Formula	Symmetry	System	Method	Remark	Result
Mg2AgGaS4	I-42m, #121	-	r²SCAN+rVV10	-	formation enthalpy -1.2 eV atom⁻¹
Si4PN3	C2/m, #12	-	DFT (PBEsol)	-	median energy of optical excitations 4.192 eV; mixing enthalpy with respect to Pnnm SiN and Pnnm SiP 248.7 meV atom⁻¹
LiScRu2O6	Pmc21	-	N12	doubtful: it includes the strain energy of another functional's geometry	formation enthalpy -1.7 eV atom⁻¹
barium stannate	R-3, #148	(11-20) surface, t_film = 5.7 Å	HSE12	doubtful: it includes the strain energy of another functional's geometry	surface energy σ 0.6 J m⁻²
In3Ga4AlP8	Pm, #6	-	DFT (r2SCAN)	-	a 7.967 angstrom; unit-cell parameter b 3.971 angstrom; cell parameter along the c axis 11.25 angstrom
Mo2RuTe4	P1, #1	neutral v_Te center (site 3 of 8), 28-atom simulation cell	DFT (r2SCAN)	-	mean radial shift ⟨Δr⟩ of the defect's first neighbours (negative if inward) -0.032 angstrom; largest atomic shift in the host crystal 0.113 angstrom
HfPt2S6	R-3, #148	2D sheet, layer count 3	HSE06+D3	-	electron effective mass 0.84 m0
Mn4AlC2As	P-6m2, #187	(11-20) surface, t_film = 5.8 Å	HISS	-	total magnetic moment per atom 1.5 μB/atom
BeCdHgS3	P3m1, #156	(11-20) surface, t_film = 3.9 Å	DFT (LDA)	-	ionization energy 6.4 eV
Ti5Au2Al	I4/mmm, #139	(100) surface, t_film = 4.0 Å	DFT (PBEsol)	-	DOS within ~0.2 eV of E_F 1.548 states/eV per atom
TiNi2Cu	P4/mmm	neutral Cu-on-Ni antisite, 32-atom cell, from the pure elements	DFT (PBEsol)	-	ΔE_f 0.6 eV
AlGa4N3As2	P1, #1	-	DFT (PBEsol)	-	formation enthalpy -0.4 eV atom⁻¹
GeSiO4	P-421m, #113	neutral v_O center (next to 2 Ge and 1 Si), 24-atom supercell, referenced to the pure elements	MS2	doubtful: it includes the strain energy of another functional's geometry	ΔE_f 4.9 eV
VW2GeSi5	Fmm2, #42	(100) surface, t_film = 6.8 Å	HISS	-	calculated band gap E_g 0.0 eV
In3GaSe3S	-	sheet	hybrid DFT (HSE06)	doubtful	conduction band minimum below the vacuum level 4.0 eV
Au4In3Sn3Sb2	Cm, #8	neutral Sb_Au center (next to 5 In and 3 Sb), 36-atom simulation cell	mBEEF	-	DOS within ~0.4 eV of E_F 0.399 states/eV per atom
Hf4ZrC2N3	I4mm, #107	-	DFT (PBEsol)	-	minimum optical phonon frequency ω_min at the Γ point (imaginary modes negative) 91.17 cm^-1
La2IrRhP2O2	P-4m2, #115	neutral v_O center (site 2 of 2), 32-atom simulation cell	PBEsol+DMFT	-	long-time d-shell moment in the paramagnet (maximum over sites) 0.150 Bohr magnetons; highest instantaneous on-site magnetic moment of the d electrons 1.210 Bohr magnetons
Mg2YAu	Cmcm, #63	(010) surface, t_film = 15.2 Å	r²SCAN+SOC	-	DOS within ~0.2 eV of E_F 0.567 states/eV per atom
LiCu3Cl4	I-42m, #121	-	hybrid DFT (HSE06)	-	mass density 3.468 g cm⁻³; mean nearest-neighbour distance 2.361 angstrom; a 5.456 angstrom; cell parameter along the c axis 10.92 angstrom; average distance from Cu to its 4 nearest neighbors 2.359 angstrom
Ba4Ru4AsP3F4	I4mm, #107	-	DFT (r2SCAN)	-	mixing enthalpy with respect to P4/nmm BaRuPF and P4/nmm BaRuAsF -0.431 meV atom⁻¹
Rh3Al4	R-3m, #166	(0001) surface, t_film = 6.7 Å	DFT (PBEsol)	-	DOS within ~0.2 eV of E_F 0.506 states/eV per atom
L12 Pd3Sn	Pm-3m, #221	Ti_Sn center, site fraction 1/8	PET-OMat-S (machine-learned potential)	-	substitution energy E_sub -0.5 eV
Sc2HfCu	-	film with its surfaces parallel to the (110) planes, thickness: approx. 9 Å, indexing: ordered cell, substitution: Au for outermost Cu	DFT (LDA)	-	calculated band gap E_g 0.0 eV